Computed values

We ran r2SCAN on r2SCAN+rVV10 geometries on an isolated slab with 6 metal-atom layers built from bulk ferroelectric Pca21 ZrO₂ in the (001) orientation (polar axis c, with 1 NH3 taken up on each face per 27 Å² cell, faces named by its polarization as cut) (remark: not checked against measurements; the film left that phase as it relaxed, and what it became depends on the search; sensitive to the arrangement of H) and found that its vacuum level difference between the polar faces (positive minus negative) is 0.00 eV.
When an isolated slab with 8 metal-atom layers built from bulk ferroelectric Pca21 Hf₀.₅Zr₀.₅O₂ in the (101) orientation (polar axis c, Hf and Zr in alternate planes, at -1.5% biaxial strain, with 1 × (OH⁻ added on the positive face and H⁺ added on the negative face) per 36 Å² cell) is calculated with r2SCAN+rVV10 (remark: not checked against measurements; sensitive to the arrangement of H), the vacuum level difference between the polar faces (positive minus negative) is 0.03 eV.
We ran r2SCAN+rVV10 on a free-standing (001) film of 6 cation layers cut from polar orthorhombic (Pca21) HfO2 (polar axis c, with 4 H2O taken up on each face per 26 Å² cell, faces named by its polarization as cut) (remark: not checked against measurements; the film left that phase as it relaxed, and what it became depends on the search; some molecules are loosely bound and turn easily; sensitive to the arrangement of H) and found that its vacuum level difference between the polar faces (positive minus negative) is -0.63 eV.
When an isolated GaN(0001) slab of 3 cation planes built from the P6_3mc wurtzite phase (2×2 cell, with 3 × (F⁻ added on the positive face and H⁺ added on the negative face) per 35 Å² cell) is calculated with PBEsol on r2SCAN+rVV10 geometries (remark: not checked against measurements; sensitive to the arrangement of H), the vacuum level difference between the polar faces (positive minus negative) is 3.15 eV.